trigonal Bi2GeSe5 (space group P-3m1) was studied in r²SCAN+rVV10, where its energy of formation equals -0.2 eV/atom. monoclinic diboron trisulfide (space group C2) was studied in DFT (r2SCAN), where its calculated least direct gap equals 2.80 eV.